Computed values

crystal, symmetry, system, theory, mean outward shift of the defect site's first shell of neighbours [Å], largest shift of a host atom [Å]
ZnBi2O6, P-31m, "neutral O vacancy, 27-atom cell", r2SCAN, 0.249, 1.445
Pd-Cu-In compound Pd2CuIn4, R-3m, "neutral indium vacancy (VIn) (6-fold site), 28-atom supercell", r2SCAN, 0.060, 0.133
Ag2CdSnS2Se2, C2, "neutral silver vacancy (VAg), 32-atom supercell", r2SCAN, -0.162, 0.213
Cd3Zn3S4Te2, Cm, "neutral Cd vacancy (site 3 of 3), 36-atom cell", r2SCAN, -0.070, 0.144